Simulation summary

Formula; Symmetry; Functional; Result
Sr2Mg2CuP3; No. 194; r²SCAN+rVV10; "density 3.59 g/cm³; energy above competing phases 11 meV/atom; cohesive energy 3.86 eV/atom"
LaPd; No. 63; r2SCAN; "density 7.95 g/cm³; energy above competing phases -59 meV/atom; cohesive energy 4.86 eV/atom; states at Fermi level 0.71 per eV per atom"